Simulation summary

According to GGA-PBE, Ta4CN (P312) (remark: doubtful: it includes the strain energy of another functional's geometry) has a relative energy vs. P31m ordering of -15.44 meV atom⁻¹. According to HSE06 hybrid DFT, Ga2In2S2TeSe (P3m1) (remark: doubtful: it includes the strain energy of another functional's geometry) has a relative energy vs. P31m ordering of 8.325 meV atom⁻¹.